First-principles data

Q: What does r²SCAN give for Co at the Σ3 (111)[1-10] symmetric tilt grain boundary in fcc Rh (substituting for Rh 2.2 Å from the boundary plane, one solute atom per 0.75 nm²) (remark: this method missed its lab check)?
A: The segregation energy ΔE_seg from a bulk Rh substitutional site (negative if bound) is -0.06 eV.